Calculated properties

At the HSE06 level, interstitial C near the interface of SiO2 on 4H-SiC(11-20) (1.3 Å into the amorphous SiO2 from interface 2, bonded to 1 C + 1 H + 1 O + 1 Si at charge +2, bonded to 1 O + 2 Si at charge -2) (remark: one site in one model; a metastable level; the defect moves or rebonds away from this site; this method missed its lab check; includes rebonding) shows a vertical transition level for charge +1 to 0 above the VBM of 4H-SiC of 1.60 eV, a lattice relaxation energy following the vertical +1 → 0 transition of 1.31 eV and a ΔQ (+1/0) of 2.5 amu^½ Å.